La3Pd2Ag (11-20) [R-3c], d_slab = 11.5 Å by GGA-PBEsol → density of states within about 0.2 eV of the Fermi energy 0.991 states/eV per atom